Simulation summary

Compound & Symmetry & Method & Result \\
\hline
C$_{8}$H$_{7}$CdFO$_{6}$ & P-1 & r2SCAN+rVV10 shifted to the HSE06 gap & lowest photon energy with direct absorption coefficient α$_{dir}$ ≥ 1 μm⁻¹ 4.68 eV; calculated absorption onset relative to the band gap 0.06 eV; lowest photon energy with direct absorption coefficient α$_{dir}$ ≥ 10 μm⁻¹ 4.70 eV; optical absorption coefficient for vertical transitions at a wavelength of 589 nm 0.00 per μm; photovoltaic efficiency limit of a 0.5 μm film from direct optical transitions 0.0 % \\
CsBiMo$_{2}$O$_{8}$ (cesium bismuth molybdate) & P-3 & r²SCAN & mean Bader effective charge Q$_{B}$ of Cs 0.92 e; mean Bader effective charge Q$_{B}$ of Bi 2.18 e; mean Bader effective charge Q$_{B}$ of Mo 2.71 e; mean Bader effective charge Q$_{B}$ of O -1.06 e \\
Rb2BaNpO5 & Immm & r2SCAN+U & 4p orbital population per Rb atom (occupied states) 5.9; mean energy of the filled rubidium 4p states measured from the valence band edge -9.96 eV; 5p orbital population per Ba atom (occupied states) 5.9; mean energy of the filled barium 5p states measured from the valence band edge -11.60 eV; 6d orbital population per Np atom (occupied states) 1.8; mean energy of the filled neptunium 6d states measured from the valence band edge -3.01 eV \\
TlCrBr$_{3}$ & Pm-3m & r2SCAN+U+rVV10 & 6s orbital population per Tl atom (occupied states) 2.0; E$_{F}$-referenced center of mass of the occupied Tl 6s partial DOS -5.28 eV; 6p orbital population per Tl atom (occupied states) 0.7; 3d orbital population per Cr atom (occupied states) 4.7; E$_{F}$-referenced center of mass of the occupied Cr 3d partial DOS -2.38 eV; 4p orbital population per Br atom (occupied states) 5.4 \\
CeNiSb$_{2}$ & P2$_{1}$/m & HSE & calculated bandgap energy 0.00 eV \\
Cs$_{2}$Li$_{2}$CeO$_{4}$ & C2/m & r2SCAN shifted to the HSE06 gap & refractive index n (λ → ∞) 1.89; electronic part of the relative permittivity (ε$_{el}$) 3.59; index of refraction at 589 nm 1.94; static electronic birefringence 0.084; Δn at 589 nm 0.095; Abbe coefficient 29 \\
NaLuCl4 & Pbcn & r2SCAN+rVV10 & band-gap shift per unit pressure -70.1 meV/GPa; calculated volume deformation potential of the band gap a$_{V}$ 1.55 eV; calculated V(∂E$_{g}$^dir/∂V) 1.53 eV; bulk modulus under hydrostatic loading 22.1 GPa \\
RhIrGa$_{2}$ & P4/mmm & r²SCAN & real part of the dielectric constant at a wavelength of 633 nm 4.6; imaginary relative permittivity (2nk) at 633 nm 16 \\
SrAu2SnGe & P4/nmm & r²SCAN & interband ε$_{2}$ at 0.5 eV 58; interband ε$_{2}$ at 0.75 eV 26; interband ε$_{2}$ at 1 eV 14; interband ε$_{2}$ at 1.25 eV 21; interband ε$_{2}$ at 1.5 eV 15; interband ε$_{2}$ at 2 eV 11 \\
NbCo2B2 & Cmc21 & r²SCAN & d ln μ/d ln V of the magnetic moment μ 10.9; bulk modulus under hydrostatic loading 274 GPa \\
RaTlBi & P3m1 & r2SCAN+rVV10 & Tl–Bi nearest-neighbor distance 3.18 Å; Ra–Tl nearest-neighbor distance 3.54 Å \\
NiIr & C2/m & r²SCAN & formation energy 0.01 eV atom⁻¹ \\
AgSe$_{2}$ & C2/m & r2SCAN+rVV10 & formation energy -0.05 eV atom⁻¹ \\
SbOBr (antimony oxybromide) & C2/m & r2SCAN+rVV10 & E_above_hull 85 meV atom⁻¹; cohesive energy (E$_{coh}$) 3.42 eV atom⁻¹; mass density 5.08 g/cm³; SOC-corrected formation energy -1.035 eV atom⁻¹ \\
Zr$_{2}$I$_{3}$Br$_{3}$ & P-62m & r2SCAN+rVV10 & mean atomic volume 35.4 Å3/atom \\
PuB$_{2}$C & R-3m & r²SCAN & N(E$_{F}$) 0.63 per eV per atom \\
ZrNb$_{2}$Co$_{9}$ & R-3m & r²SCAN & mean atomic volume 12.8 Å3/atom \\
Sr$_{3}$CaAl$_{8}$ & P3m1 & r²SCAN & L* value 80; colour parameter a* 1; CIELAB yellow-blue coordinate b* -1; C* 1 \\
Sr$_{2}$La$_{2}$MgMnO$_{8}$ & C2/m & r2SCAN+U & calculated bandgap energy 1.37 eV \\
Tl$_{3}$Mn$_{2}$NpSe$_{6}$ & C2/m & r2SCAN+rVV10 & saturation magnetic polarisation J$_{s}$ 0.45 T; spin polarization of the density of states at the Fermi level 97 % \\
La$_{2}$Sn$_{5}$ & Cmmm & r²SCAN & interband ε$_{2}$ at 3 eV 13; interband ε$_{2}$ at 5 eV 7.1 \\
SrVN2 & P21/c & r²SCAN & elastic modulus c$_{11}$ 155 GPa; elastic modulus c$_{12}$ 75.5 GPa; elastic modulus c$_{13}$ 87.5 GPa; elastic modulus c$_{22}$ 190 GPa; elastic modulus c$_{23}$ 63.2 GPa; elastic modulus c$_{33}$ 111 GPa \\
MnRuPdAl & F-43m & r²SCAN & unscreened Drude plasma energy 3.59 eV; lowest plasmon frequency 17.80 eV; fraction of incident sunlight absorbed by an opaque specimen 45 %; daylight transmittance of a 10 nm film 23 %; avg. Im ε$_{inter}$ for λ from 800 to 2500 nm 34 \\
Ti4Al2CO & P-3m1 & r²SCAN & 3d orbital population per Ti atom (occupied states) 2.8; E$_{F}$-referenced center of mass of the occupied Ti 3d partial DOS -2.13 eV; 3p orbital population per Al atom (occupied states) 2.3; E$_{F}$-referenced center of mass of the occupied Al 3p partial DOS -2.87 eV; 2p orbital population per C atom (occupied states) 3.3; E$_{F}$-referenced center of mass of the occupied C 2p partial DOS -3.49 eV \\